DFT results

According to HISS, indium on the hafnium site near the interface of a-HfO₂ on a-InGa₃Zn₂O₈ (0.4 Å into the amorphous HfO2 from interface 1, at a site bonded to 6 O) (remark: one site in one model; involves a charge at which the stack's own anions bond to each other; not converged with the cell's size; the same calculation in HSE06 missed its lab check) has a (+1/-1) charge transition level above the a-InGa₃Zn₂O₈ VBM of 2.29 eV. At the hybrid DFT (HSE06) level, C on O's site with added H near the interface of amorphous Al2O3 on amorphous InGa3Zn2O8 (5.9 Å into the amorphous InGa3Zn2O8 from interface 1) (remark: one site in one model; one charge is only metastable; the glass itself may hold the carrier; the passivant doesn't stay bonded at the defect; includes a wider rearrangement of the stack; an unsure charge correction; its depth differs with its charge; this method missed its lab check) shows a (+7/+5) charge transition level above the a-InGa₃Zn₂O₈ VBM of 3.04 eV.